Simulation summary

At the MACE-MPA-0 (machine-learned potential) level, SnLa2BaO6 (space group R3, No. 146) shows an atomic volume of 17 Å^3/atom.
At the GGA-PBEsol level, Al4P2AsSb (space group Amm2, No. 38) ((001) biaxial strain, ε = -0.75%) shows a lowest zone-center optical phonon frequency (negative if imaginary) of 51.38 cm-1, a mean phonon thermal conductivity κ_ph at a temperature of 300 K of 29.67 W/m·K and a directionally averaged lattice thermal conductivity at room temperature without isotope scattering of 30.11 W/m·K.